Simulation summary

formula & space group & method & remark & energy relative to the Cmce phase [meV/atom] \\
\hline
orthorhombic Br & Immm, orthorhombic & HSE06+D3(BJ) & doubtful: it includes the strain energy of another functional's geometry & 210.8 \\
CSe2 & Pa-3 & PET-OMat-S (machine-learned potential) & doubtful: it includes the strain energy of another functional's geometry & 884.4 \\